crystal & case & theory & remark & result \\
\hline
In-site Cu with added H close to the a-HfO2/a-In2O3 interface & 3.2 Å into the amorphous In2O3 from interface 1 & hybrid DFT (HSE06) & one site in one model; this method missed its lab check & one third of the trace of the 17O hyperfine tensor A, atom with the most spin, charge state +4 -53.3 MHz \\
O interstitial near the amorphous Al2O3/amorphous SiO2 interface & 4.7 Å into the amorphous Al2O3 from interface 1, bonded to 2 Al + 1 O at charge +1, bonded to 3 Al at charge -2 & hybrid DFT (HSE06) & one site in one model; this method missed its lab check & one third of the trace of the 17O hyperfine tensor A, atom with the most spin, charge state -1 -66.4 MHz \\
O interstitial near the amorphous Al2O3/amorphous InGaZn4O7 interface & 6.7 Å into the amorphous InGaZn4O7 from interface 1, bonded to 2 O at charge +2, bonded to 1 Ga + 1 In + 2 Zn at charge -2 & hybrid DFT (HSE06) & one site in one model; this method missed its lab check & one third of the trace of the 17O hyperfine tensor A, atom with the most spin, charge state -1 -42.4 MHz \\
O interstitial near the amorphous HfO2/amorphous InGa3Zn2O8 interface & 0.7 Å into the amorphous HfO2 from interface 1, bonded to 1 O at charge +2, bonded to 2 Hf + 2 Zn at charge -2 & hybrid DFT (HSE06) & one site in one model; this method missed its lab check & one third of the trace of the 17O hyperfine tensor A, atom with the most spin, charge state +2 -44.3 MHz \\